First-principles data

Task: estimate the transition-state theory on optB88-vdW//r²SCAN+rVV10 (no better than guessing on published processes) result for the initial uptake of bis(cyclopentadienyl)dihydridomolybdenum with no inhibitor on Si(100)-(2×1), with one H on each dimer atom versus amorphous SiO2 with 4.1 OH per nm² (precursor at 10 Pa) (remark: r2SCAN+rVV10 missed its lab check on sticking probabilities; first steps on ideal surfaces, not a film's selectivity; one patch of a glass that a learned potential made; the slab has a lower form; this approach missed its lab check on selectivity; uptake on H-terminated Si is rough; uptake on SiO2 may be too high).
Answer: log10 of the uptake rate on H-terminated Si over that on SiO2 (350 °C) -8.3